First-principles data

Within PBEsol, F5 Mn1 Tl2 (space group P4/mmm) is found to have a D<sub>calc</sub> of 6.333 g cm⁻³, a mean distance to the closest neighbouring atom of 2.165 Å, a unit-cell parameter a of 5.949 Å, a lattice parameter c of 4.139 Å and an average of the 10 shortest interatomic distances from the Tl site of 2.963 Å.

Within HSE06, Ag2CuPS4 (space group Aem2) is found to have a D<sub>calc</sub> of 4.486 g cm⁻³, a mean distance to the closest neighbouring atom of 2.213 Å, a unit-cell parameter a of 8.034 Å, a b lattice parameter of 7.911 Å and a lattice parameter c of 10.21 Å.

Within r²SCAN+rVV10, Al1 B5 N3 Sb3 (space group Amm2) is found to have a D<sub>calc</sub> of 4.474 g cm⁻³, a mean distance to the closest neighbouring atom of 1.798 Å, a b lattice parameter of 2.673 Å, a lattice parameter c of 21.97 Å and a d<sub>avg</sub> (Sb site to first-shell neighbours) of 2.418 Å.

Cd1 Cu4 Ti1 (space group F-43m) was studied in r2SCAN, where its D<sub>calc</sub> equals 8.475 g cm⁻³, its mean distance to the closest neighbouring atom equals 2.567 Å, its unit-cell parameter a equals 6.874 Å and its average of the 16 shortest interatomic distances from the Ti site equals 2.881 Å.

Measurements on ZnSe (P63mc) find a density of 5.266 g/cm³ (wurtzite) and a = 4.01, c = 6.54 Å (wurtzite). Within r2SCAN, wurtzite zinc selenide (space group P6<sub>3</sub>mc) is found to have a D<sub>calc</sub> of 5.266 g cm⁻³, a mean distance to the closest neighbouring atom of 2.453 Å, a unit-cell parameter a of 3.999 Å, a lattice parameter c of 6.571 Å and a minimum Zn–neighbor distance d<sub>min</sub> of 2.453 Å.

Within PBEsol, MgSn2ZnTe4 (space group P2/m) is found to have a D<sub>calc</sub> of 6.303 g cm⁻³, a mean distance to the closest neighbouring atom of 2.954 Å, a unit-cell parameter a of 7.307 Å, a b lattice parameter of 4.287 Å, a lattice parameter c of 7.458 Å and a conventional-cell β of 109.2 degrees.

Within r²SCAN+rVV10, CTe<sub>2</sub> (carbon ditelluride) (space group Pa-3) is found to have a D<sub>calc</sub> of 4.194 g cm⁻³, a mean distance to the closest neighbouring atom of 1.905 Å, a unit-cell parameter a of 7.508 Å and a d<sub>avg</sub> (Te site to first-shell neighbours) of 1.905 Å.

GaAlN2 (space group P3m1) (P3m1 order with 12% unlike pairs) was studied in r2SCAN, where its D<sub>calc</sub> equals 4.746 g cm⁻³, its mean distance to the closest neighbouring atom equals 1.910 Å, its unit-cell parameter a equals 3.147 Å and its lattice parameter c equals 20.36 Å.

Li2 Pb1 S2 Se2 Sn1 (space group P2) (P2 order with 44% unlike pairs) was studied in HSE06, where its D<sub>calc</sub> equals 4.849 g cm⁻³, its mean distance to the closest neighbouring atom equals 2.507 Å, its unit-cell parameter a equals 6.814 Å, its b lattice parameter equals 6.873 Å, its lattice parameter c equals 8.217 Å and its conventional-cell β equals 90.25 degrees.

Within r2SCAN, B1 Cu2 Pd6 (space group Fm-3m) (+3% biaxial strain in the (001) plane) is found to have a D<sub>calc</sub> of 10.21 g cm⁻³, a mean distance to the closest neighbouring atom of 2.201 Å, a shortest center-to-vertex distance in the Cu coordination polyhedron of 2.784 Å, a longest center-to-vertex distance in the Cu coordination polyhedron of 2.890 Å and a strain component in the direction normal to (001) of -4.519 %.

Within PBEsol, BaVMnP2 (space group I-4m2) (remark: doubtful) is found to have a D<sub>calc</sub> of 5.433 g cm⁻³, a mean distance to the closest neighbouring atom of 2.524 Å, a unit-cell parameter a of 3.780 Å, a lattice parameter c of 13.06 Å and an average of the 8 shortest interatomic distances from the Ba site of 3.273 Å.

Ag1 Cu1 Sn1 (space group R-3m) was studied in PBEsol, where its D<sub>calc</sub> equals 8.541 g cm⁻³, its mean distance to the closest neighbouring atom equals 2.579 Å, its unit-cell parameter a equals 4.407 Å, its lattice parameter c equals 20.12 Å and its average of the 10 shortest interatomic distances from the Ag site equals 2.853 Å.

Al2 Cu1 Ti1 (space group P4/mmm) was studied in r2SCAN, where its D<sub>calc</sub> equals 4.754 g cm⁻³, its mean distance to the closest neighbouring atom equals 2.627 Å, its unit-cell parameter a equals 2.859 Å, its lattice parameter c equals 7.069 Å and its average of the 12 shortest interatomic distances from the Cu site equals 2.663 Å.

As4 Ta3 (space group I4/mmm) was studied in r2SCAN, where its D<sub>calc</sub> equals 11.75 g cm⁻³, its mean distance to the closest neighbouring atom equals 2.673 Å, its unit-cell parameter a equals 3.394 Å, its lattice parameter c equals 20.67 Å and its average of the 14 shortest interatomic distances from the As site equals 3.016 Å.

In experiments on Ge3 Pu1 (Pm-3m), the density is 10.07 g/cm³ (AuCu3 type, X-ray) and a = 4.223 Å (cubic). Within PBEsol, Ge3 Pu1 (space group Pm-3m) (remark: not the ground state) is found to have a D<sub>calc</sub> of 10.45 g cm⁻³, a mean distance to the closest neighbouring atom of 2.961 Å, a unit-cell parameter a of 4.188 Å and an average of the 12 shortest interatomic distances from the Ge site of 2.961 Å.

Within PBEsol, Cu1 La1 P1 (space group P6<sub>3</sub>/mmc) is found to have a D<sub>calc</sub> of 6.682 g cm⁻³, a mean distance to the closest neighbouring atom of 2.576 Å, a unit-cell parameter a of 3.991 Å, a lattice parameter c of 8.409 Å and an average of the 3 shortest interatomic distances from the Cu site of 2.304 Å.

Within r2SCAN, Al2 Ni3 Y1 (space group Cmmm) is found to have a D<sub>calc</sub> of 6.001 g cm⁻³, a mean distance to the closest neighbouring atom of 2.537 Å, a unit-cell parameter a of 5.145 Å, a b lattice parameter of 8.520 Å, a lattice parameter c of 4.027 Å and a d<sub>avg</sub> (Ni site to first-shell neighbours) of 2.641 Å.

Measurements on Cs2KAgF6 (Fm-3m) find a = 9.175 Å (cubic). Cs2KAgF6 (space group Fm-3m) was studied in PBEsol, where its D<sub>calc</sub> equals 4.535 g cm⁻³, its mean distance to the closest neighbouring atom equals 2.360 Å, its unit-cell parameter a equals 9.172 Å and its average of the 6 shortest interatomic distances from the K site equals 2.499 Å.

Ag1 Au1 (space group Pm-3m) was studied in r2SCAN, where its D<sub>calc</sub> equals 14.37 g cm⁻³, its mean distance to the closest neighbouring atom equals 2.839 Å, its unit-cell parameter a equals 3.278 Å and its minimum Au–neighbor distance d<sub>min</sub> equals 2.839 Å.

Cu2 Na4 P1 Sb1 (space group Amm2) was studied in PBEsol, where its D<sub>calc</sub> equals 3.563 g cm⁻³, its mean distance to the closest neighbouring atom equals 2.649 Å, its unit-cell parameter a equals 5.316 Å, its b lattice parameter equals 8.982 Å, its lattice parameter c equals 7.258 Å and its average of the 15 shortest interatomic distances from the Na site equals 3.350 Å.

Bi1 Cd1 Tl3 (space group P2<sub>1</sub>/m) was studied in PBEsol, where its D<sub>calc</sub> equals 11.12 g cm⁻³, its mean distance to the closest neighbouring atom equals 3.245 Å, its unit-cell parameter a equals 5.146 Å, its b lattice parameter equals 5.050 Å, its lattice parameter c equals 11.03 Å and its conventional-cell β equals 103.1 degrees.

Within PBEsol, Fe1 Ni3 S4 (space group P-43m) is found to have a D<sub>calc</sub> of 4.676 g cm⁻³, a mean distance to the closest neighbouring atom of 2.162 Å, a unit-cell parameter a of 5.039 Å and an average of the 4 shortest interatomic distances from the Fe site of 2.156 Å.

Within PBEsol, Fe3 Sn1 (space group Pm-3m) is found to have a D<sub>calc</sub> of 9.076 g cm⁻³, a mean distance to the closest neighbouring atom of 2.646 Å, a unit-cell parameter a of 3.741 Å and an average of the 12 shortest interatomic distances from the Fe site of 2.646 Å.

Cr1 F6 Zn1 (space group R-3) was studied in r2SCAN, where its D<sub>calc</sub> equals 4.022 g cm⁻³, its mean distance to the closest neighbouring atom equals 1.850 Å, its lattice parameter c equals 13.33 Å and its average of the 6 shortest interatomic distances from the Zn site equals 2.016 Å.